We ran r2SCAN+rVV10 on FeOCl [#29] and found that its mass per unit volume is 2.99 g/cm^3, its formation energy with respect to competing phases is 79 meV atom⁻¹ and its cohesive energy per atom is 4.42 eV atom⁻¹. When FeOCl (Pmmn) is measured, the density is 3.606 g/cm³ (single crystal, X-ray density).